amorphous SiO₂ surface carrying 4.1 × 10¹⁴ OH/cm², band of the Si-O stretch of OH bonded to Si (the higher in wavenumber of 2 such; 2 modes per cell) at the reacting site before the step O-H* + O-Hf(C5H5)(NMe2)2* → (O)2Hf(C5H5)(NMe2)* + HNMe2 (earlier: HfCp(NMe2)3 binds at O-H and loses NMe2 as HNMe2), 1.5 nm² cell; DFT-PBEsol (remark: one small patch, and a learned potential made the glass); bond length averaged over the stretching bonds: 1.607 Å